DFT results

We ran PBE+D3(BJ) on a two-dimensional crystal of TlGaSSe (P3m1) (thickness 1 layer) and found that its formation enthalpy is -0.28 eV per atom.